{"compound": "Ca2Cu2In", "space_group": "Immm", "method": "hybrid DFT (HSE06)", "density of states within about 0.2 eV of the Fermi level [states/eV per atom]": 0.318}
{"compound": "ordered Mo1.5W0.5IrCu", "space_group": "C222", "method": "DFT (r2SCAN)", "volume [Å³ per atom]": 14.2}
{"compound": "Hf4N", "space_group": "Cmmm", "system": "on the lattice of Ti4N", "method": "DFT (r2SCAN)", "lowest optical phonon at the zone centre (negative if imaginary) [cm⁻¹]": -33.77}
{"compound": "HgSb2S4", "space_group": "C2/m", "method": "DFT-PBEsol", "shear modulus (Hill average) [GPa]": 13.15, "Young's modulus (Hill average) [GPa]": 34.26, "Poisson's ratio (Hill average)": 0.303, "longitudinal speed of sound in a polycrystal [km/s]": 2.879, "transverse speed of sound in a polycrystal [km/s]": 1.530}